Calculated properties

CH3N(CH)CH3/Co(0001) was studied in rev-vdW-DF2, where its shortest adsorbate-to-substrate C–Co bond distance equals 1.89 angstrom, its shortest adsorbate-to-substrate H–Co bond distance equals 1.79 angstrom, its shortest adsorbate-to-substrate N–Co bond distance equals 2.11 angstrom, its internal C-H bond length of the adsorbate equals 1.17 angstrom and its longest C–N bond in the adsorbed species equals 1.47 angstrom.